{"formula": "Zr₈In₂C₃N₃", "sg": "P3̄m1, no. 164", "case": "neutral vacancy on the Zr sublattice (next to 6 N), supercell size: 48 atoms", "xc": "hybrid DFT (HSE06)", "electronic DOS in a window of about ±0.4 eV centered on the Fermi energy [states/eV per atom]": 0.253}
{"formula": "Hf2Mn3Ga", "sg": "R-3m", "xc": "HSE12s", "electronic DOS in a window of about ±0.4 eV centered on the Fermi energy [states/eV per atom]": 0.523}
{"formula": "Cd₇S₂Se₃Te₂", "sg": "Cm, no. 8", "case": "Bi replacing Te (site 1 of 2), on 1 of 6 sublattice sites", "xc": "vdW-DF3-opt2", "remark": "doubtful: it includes the strain energy of another functional's geometry", "substitution energy E_sub [eV]": 1.6}
{"formula": "Mg2GaAl2", "sg": "P2/m", "xc": "vdW-DF", "electronic DOS in a window of about ±0.2 eV centered on the Fermi energy [states/eV per atom]": 0.384}
{"formula": "LiFeSiO₄", "sg": "Pc, no. 7", "case": "neutral vacancy on the O sublattice (site 2 of 4), 28 atoms per supercell, pure elements as reference", "xc": "hybrid DFT (HSE06)", "formation energy [eV]": 5.2}
{"formula": "Zr₂VTe₄", "sg": "C2/m, no. 12", "case": "(001) surface plane, film thickness 12.1 Å", "xc": "PET-OMat-S (machine-learned potential)", "surface energy γ [J/m²]": 1.0}
{"formula": "cesium hexafluoroiridate(IV) (Cs₂IrF₆)", "sg": "Fm3̄m, no. 225", "xc": "DFT (LDA)", "electronic DOS in a window of about ±0.4 eV centered on the Fermi energy [states/eV per atom]": 0.635, "spin polarization near EF [%]": -46.24, "largest local magnetic moment (spin contribution) [Bohr magnetons]": 0.652}
{"formula": "RhNiCuZn", "sg": "F4̄3m, no. 216", "case": "(110) surface plane, film thickness 4.1 Å", "xc": "DFT (r2SCAN)", "electronic DOS in a window of about ±0.2 eV centered on the Fermi energy [states/eV per atom]": 0.791, "spin polarization near EF [%]": -52.50, "largest local magnetic moment (spin contribution) [Bohr magnetons]": 0.723}
{"formula": "SrPdSi", "sg": "P213", "case": "(001) surface, 9.7 Å film", "xc": "r2SCAN+rVV10", "remark": "doubtful: it includes the strain energy of another functional's geometry", "surface energy γ [J/m²]": 1.3}
{"formula": "KZnP", "sg": "P6₃/mmc, no. 194", "case": "(112̄0) surface plane, film thickness 4.0 Å", "xc": "GAM", "remark": "doubtful: it includes the strain energy of another functional's geometry", "surface energy γ [J/m²]": 0.3}
{"formula": "U₂Rh₂In", "sg": "P4/mbm, no. 127", "xc": "DFT-PBEsol", "magnetization M [Bohr magnetons per atom]": 0.5}
{"formula": "NaBGeO4", "sg": "I-4", "case": "(100) surface, 9.6 Å film", "xc": "DFT (r2SCAN)", "electron affinity χ [eV]": 4.0}
{"formula": "Nb₃V₅", "sg": "Cmmm, no. 65", "case": "(100) surface plane, film thickness 7.8 Å", "xc": "optPBE-vdW", "electronic DOS in a window of about ±0.2 eV centered on the Fermi energy [states/eV per atom]": 1.141}
{"formula": "copper(II) tantalate (CuTa₂O₆)", "sg": "P1̄, no. 2", "case": "(001) surface plane, film thickness 5.9 Å", "xc": "DFT-PBEsol", "remark": "not the ground state", "ionization potential [eV]": 5.0}
{"formula": "V₅Al₂C₃", "sg": "R3̄m, no. 166", "case": "neutral vacancy on the vanadium sublattice (site 3 of 3), 40 atoms per supercell, pure elements as reference", "xc": "optPBE-vdW", "remark": "doubtful: it includes the strain energy of another functional's geometry", "formation energy [eV]": 3.1}
{"formula": "LaY₃Pd₁₂", "sg": "P4/mmm, no. 123", "case": "neutral vacancy on the Pd sublattice (site 3 of 5), supercell size: 32 atoms", "xc": "mBEEF", "electronic DOS in a window of about ±0.4 eV centered on the Fermi energy [states/eV per atom]": 0.458}